Computed values

Crystal	Symmetry	System	Method	Average DOS within approximately ±0.2 eV of the Fermi level [states/eV per atom]	Mean Fermi speed [10⁵ m/s]	Uniaxial stress (+ tensile, − compressive) [GPa]
AgBiIn	#44	uniaxial strain ∥ [010]: -1%	PBE+D3(BJ)	0.439	9.121	-0.347